According to r2SCAN+rVV10 on r2SCAN geometries, the recoil ejection of F from the surface of Si0.5Ge0.5(100)-(2×1):H, one H per dimer atom, with an F areal density of 6.5 nm⁻² replacing H (primary knock-on atom F in the topmost position, 1 F–Si bond to the slab, directed along the normal toward vacuum, 1.22 nm² cell, 0 K) (remark: not checked against measurements) has a vertical dissociation energy for removing a neutral fluorine atom at fixed geometry of 6.71 eV. According to PBEsol on r2SCAN geometries, the recoil ejection of F from the surface of clean Ge(100)-p(2×2) buckled-dimer surface after addition of 4.7 HF per nm² (primary knock-on atom F in the topmost position, 1 F–Ge bond to the slab, directed along the normal toward vacuum, 1.28 nm² cell, 0 K) (remark: the same calculation in r2SCAN missed its lab check on differences between elements' cohesive energies) has a vertical dissociation energy for removing a neutral fluorine atom at fixed geometry of 5.47 eV. At the r2SCAN meta-GGA level, the recoil ejection of S from the surface of initially bare Mo(100), then modified (added S: 7.6 per nm²) (kick along the outward normal to the S atom, which has 5 S-Mo bonds to the surface and is outermost, 0.79 nm² cell at 0 K) (remark: this method missed its lab check on differences between elements' cohesive energies) shows a vertical dissociation energy for removing a neutral sulfur atom at fixed geometry of 5.53 eV. At the HSE06 on r2SCAN geometries level, the recoil ejection of SiCl from the surface of β-Si3N4(0001) with 6.0 NH2 and 6.0 NH per nm², then modified (NH2 replaced by Cl: 0.7 per nm²) (COM kick to SiCl along the outward normal, 3 Si-N bonds to slab, group's Si at depth 2.30 Å from topmost atom, A_cell = 1.50 nm², T = 0 K) (remark: not checked against measurements) shows an unrelaxed binding energy of SiCl (cost of removal as a neutral unit, all atoms fixed) of 12.93 eV.